DFT results

We ran DFT-r2SCAN on Al5CuPtSr [Imm2] and found that its lattice parameter along the a axis is 4.079 Å, its length of lattice vector b is 7.291 Å and its lattice constant c is 9.903 Å.

When the (10-10) surface plane of Pt5Fe [P-62m] (film thickness 8.2 Å) is calculated with HSE03, the theoretical energy band gap is 0.00 eV.